DFT results

DFT-PBEsol predicts that Tl2InWO3F3 (R3) (remark: doubtful: the cell and its end members may not have kept one structure) has a ΔE_mix vs. R3 Tl3WO3F3 and R3 In3WO3F3 of -0.652 meV/atom.